Bi$_{2}$La$_{2}$O$_{4}$TeSe [#6] was studied in HSE, where its mixing energy relative to LaBiO$_{2}$Se and LaBiO$_{2}$Te in the P21/m structure equals 11.76 meV per atom.